DFT results

- BaBe2(BO3)F3 (P6_3, hexagonal): r²SCAN electron density of states mass 0.63 m_e, effective density of conduction states at 300 K 1.3e+19 per cm³, distance to the next conduction band 0.87 eV, hole mass 5.0 m_e, hole density of states mass 8.2 m_e, effective density of valence states at 300 K 5.9e+20 per cm³